monoclinic AgAl$_3$(010) (space group C2/m), 8.9 Å thick film
functional: PBE
electronic DOS in a window of about ±0.2 eV centered on the Fermi energy: 0.350 states/eV per atom

NbMoSe4 (space group Cm), sheet, 2 layers
functional: LDA
electronic DOS in a window of about ±0.2 eV centered on the Fermi energy: 0.657 states/eV per atom

rhombohedral CoAuSi$_4$(11$\bar{2}$0) (space group R$\bar{3}$m), 7.8 Å thick film
functional: PBEsol
electronic DOS in a window of about ±0.2 eV centered on the Fermi energy: 0.403 states/eV per atom

tetragonal TiRu$_2$Cu(110) (space group P4/mmm), 8.7 Å thick film
functional: PW91
electronic DOS in a window of about ±0.2 eV centered on the Fermi energy: 1.139 states/eV per atom

trigonal Zr$_3$CN$_2$(10$\bar{1}$0) (space group P$\bar{3}$m1), 8.5 Å thick film
functional: LDA
electronic DOS in a window of about ±0.2 eV centered on the Fermi energy: 0.345 states/eV per atom

rhombohedral InSbTe$_3$ (space group R3m), 2D sheet, 3L
functional: RPBE+D3
remark: doubtful
electronic DOS in a window of about ±0.2 eV centered on the Fermi energy: 0.141 states/eV per atom

orthorhombic HfTiCSi (space group Pmc2$_1$)
functional: r2SCAN
electronic DOS in a window of about ±0.2 eV centered on the Fermi energy: 0.286 states/eV per atom

orthorhombic FePdNi(010) (space group Imm2), 7.0 Å thick film
functional: BLYP
electronic DOS in a window of about ±0.2 eV centered on the Fermi energy: 1.114 states/eV per atom
spin polarization ratio near the Fermi energy: -74.02 %
largest local magnetic moment (spin contribution): 3.146 Bohr magnetons

body-centered cubic potassium(111), 16.8 Å thick film
functional: RPBE
electronic DOS in a window of about ±0.2 eV centered on the Fermi energy: 0.892 states/eV per atom

HfSnSe2Te2 (space group Pm), sheet, 2 layers
functional: rev-vdW-DF2
electronic DOS in a window of about ±0.2 eV centered on the Fermi energy: 0.218 states/eV per atom

monoclinic AuCu$_4$Al$_5$(010) (space group Cm), 8.2 Å thick film
functional: BLYP
remark: doubtful
electronic DOS in a window of about ±0.2 eV centered on the Fermi energy: 0.383 states/eV per atom

Au$_3$Cu, film, in (111) orientation,, thickness of about 9 Å, with substitution of the outermost Au by Ni
functional: PBEsol
remark: doubtful
electronic DOS in a window of about ±0.2 eV centered on the Fermi energy: 1.246 states/eV per atom

monoclinic VWSi$_4$ (space group C2/m)
functional: r2SCAN
electronic DOS in a window of about ±0.2 eV centered on the Fermi energy: 0.307 states/eV per atom

A7 antimony(0001), 11.1 Å thick film
functional: PBEsol
remark: doubtful
electronic DOS in a window of about ±0.2 eV centered on the Fermi energy: 0.088 states/eV per atom

trigonal Pt$_2$Rh(0001) (space group P$\bar{3}$m1), 13.6 Å thick film
functional: PBE
electronic DOS in a window of about ±0.2 eV centered on the Fermi energy: 2.049 states/eV per atom

orthorhombic PtPdSi$_2$(100) (space group Pmn2$_1$), 3.5 Å thick film
functional: rev-vdW-DF2
electronic DOS in a window of about ±0.2 eV centered on the Fermi energy: 0.599 states/eV per atom

tetragonal Ru$_3$Ga(100) (space group I4/mmm), 5.6 Å thick film
functional: r2SCAN
electronic DOS in a window of about ±0.2 eV centered on the Fermi energy: 1.458 states/eV per atom

MgIn, (110) film, about 9 Å thick ({100} on the underlying cubic axes)
functional: PBEsol
electronic DOS in a window of about ±0.2 eV centered on the Fermi energy: 0.480 states/eV per atom

ScPdZn (space group Cmcm)
functional: PBEsol
electronic DOS in a window of about ±0.2 eV centered on the Fermi energy: 0.593 states/eV per atom

rhombohedral ZrNbCN(11$\bar{2}$0) (space group R3m), 4.8 Å thick film
functional: r2SCAN
remark: doubtful
electronic DOS in a window of about ±0.2 eV centered on the Fermi energy: 0.415 states/eV per atom

rhombohedral CoPt(11$\bar{2}$0) (space group R$\bar{3}$m), 9.3 Å thick film
functional: r2SCAN
electronic DOS in a window of about ±0.2 eV centered on the Fermi energy: 0.974 states/eV per atom
spin polarization ratio near the Fermi energy: -67.32 %
largest local magnetic moment (spin contribution): 2.148 Bohr magnetons

monoclinic MoCrSiGe (space group P2$_1$)
functional: PBE
remark: doubtful
electronic DOS in a window of about ±0.2 eV centered on the Fermi energy: 0.732 states/eV per atom

rhombohedral TlGaSeTe (space group R3m)
functional: PBE+D3
remark: doubtful
electronic DOS in a window of about ±0.2 eV centered on the Fermi energy: 0.102 states/eV per atom

eta-AuSn$_4$ (space group Ccce)
functional: PBE
electronic DOS in a window of about ±0.2 eV centered on the Fermi energy: 0.440 states/eV per atom

monoclinic PdPTe(010) (space group Cm), 5.4 Å thick film
functional: PBEsol
electronic DOS in a window of about ±0.2 eV centered on the Fermi energy: 0.603 states/eV per atom

orthorhombic VW$_2$Si$_6$ (space group Immm)
functional: WC
electronic DOS in a window of about ±0.2 eV centered on the Fermi energy: 0.303 states/eV per atom

B2 MgLa (space group Pm-3m), (110) surface, 11.2 Å film
functional: r2SCAN
electronic DOS in a window of about ±0.2 eV centered on the Fermi energy: 1.030 states/eV per atom

AuPdSn$_2$, film, in (11$\bar{2}$0) orientation,, thickness of about 8 Å, with substitution of the outermost Sn by In
functional: PBEsol
electronic DOS in a window of about ±0.2 eV centered on the Fermi energy: 0.540 states/eV per atom

cubic Na$_2$HgSn(110) (space group F$\bar{4}$3m), 5.1 Å thick film
functional: PBEsol
remark: doubtful
electronic DOS in a window of about ±0.2 eV centered on the Fermi energy: 0.162 states/eV per atom

orthorhombic FeNiB$_2$(010) (space group Amm2), 4.3 Å thick film
functional: PBEsol
electronic DOS in a window of about ±0.2 eV centered on the Fermi energy: 0.762 states/eV per atom
spin polarization ratio near the Fermi energy: -27.41 %
largest local magnetic moment (spin contribution): 1.879 Bohr magnetons

orthorhombic TiMoN(100) (space group Imma), 4.1 Å thick film
functional: PBEsol
electronic DOS in a window of about ±0.2 eV centered on the Fermi energy: 0.990 states/eV per atom

osbornite (titanium nitride), (001) surface plane, 8.5 Å thick film
functional: PBE
electronic DOS in a window of about ±0.2 eV centered on the Fermi energy: 0.540 states/eV per atom